Simulation summary

Calculations on the recoil ejection of H from the surface of pristine Mo(110) after an uptake of 14.3 H atoms nm⁻² (kick along the outward normal to the H atom, which has 3 H-Mo bonds to the surface and is outermost, 0.84 nm² cell at 0 K, one trajectory after a recoil of 3.303 eV) with r2SCAN molecular dynamics yield an outward z-displacement of H at time 2.2 fs of 0.54 Å, an outward z-displacement of H at time 4.77 fs of 1.07 Å, an outward z-displacement of H at time 8.28 fs of 1.58 Å, an outward z-displacement of H at time 12.55 fs of 2.00 Å and an outward z-displacement of H at time 21.03 fs of 2.57 Å. With r2SCAN molecular dynamics, we obtain for the recoil ejection of H from the surface of Si(110):H (one H per top Si atom) plus 6.4 nm⁻² of extra H (kick along the outward normal to the H atom, which has 1 H-Si bond to the surface and is outermost, 1.25 nm² cell at 0 K, one trajectory after a recoil of 4.058 eV) an outward z-displacement of H at time 2.03 fs of 0.53 Å, an outward z-displacement of H at time 4.65 fs of 1.05 Å, an outward z-displacement of H at time 8.53 fs of 1.56 Å and an outward z-displacement of H at time 13.98 fs of 2.05 Å.